DFT results

crystal & system & theory & remark & harmonic vibrational frequency (intensity-weighted average) [cm^-1] \\
\hline
(101) surface of α-cristobalite SiO₂ with 4.9 Q³ silanols/nm² & band of the Si-O stretch of OH bonded to Si (mixed with the motion of the slab's own bonds; bend of OH bonded to Si; the higher in wavenumber of 2 such; 6 modes per cell) at the reacting site after the step Zr-O-H* + HfCl4 → Zr-O-HfCl3* + HCl (earlier: ZrCl4 binds at O-H and loses Cl as HCl, then H2O replaces the grafted group's Cl with OH, releasing HCl (three times)), slab model with a cell area of 1.6 nm² & DFT (PBEsol) & such values missed their lab check in r2SCAN+rVV10; the product may have lower forms & 961 \\